Calculations on Mg4Pd3Au (R-3m) with optB88-vdW yield a density of states within about 0.2 eV of the Fermi energy of 0.338 states/eV per atom.

Calculations on C5H4N2O2 (P21/m) (at 3 GPa) with MS0 (remark: doubtful) yield an average electron effective mass of 2.89 m₀.